First-principles data

V$_{2}$MoCr (space group No. 123), (110) facet, d$_{slab}$ = 4.2 Å by SevenNet-0 (machine-learned potential) → surface energy σ 2.81 J m-2
MgCd$_{2}$STe$_{2}$ (space group No. 156), (11-20) facet, d$_{slab}$ = 6.6 Å by HSEsol (remark: doubtful: it includes the strain energy of another functional's geometry) → surface energy σ 0.34 J m-2
Nb4InC2P (space group P-6m2), (11-20) surface, 8.0 Å film by TM (remark: doubtful: it includes the strain energy of another functional's geometry) → surface energy σ 2.75 J m-2
Hf2GeN (space group P63/mmc), (11-20) surface, 6.4 Å film by DFT (PBEsol) → surface energy σ 1.95 J m-2